First-principles data

## Zr2CoAuIn in Cmmm
MACE-MPA-0 (machine-learned potential) results
V/N: 19.2 Å³ per atom

## tetragonal Si3C in P-4m2, No. 115
GFN1-xTB (tight binding) results
stiffness matrix element C44: 89.40 GPa
ν (Hill average): 0.277
hardness (Vickers, empirical estimate): 10.19 GPa
longitudinal sound speed in the polycrystalline material: 9.373 km/s
transverse sound velocity vt of the polycrystalline aggregate: 5.203 km/s
θD^el: 684.2 K

## orthorhombic AlTaO4 in Cmc21, No. 36, on the lattice of ScTaO4
r2SCANh results
computed lowest direct bandgap: 4.855 eV

## orthorhombic AlB3N4 in Imm2, No. 44, at 1.5 GPa
HSE03 results
computed lowest direct bandgap: 3.898 eV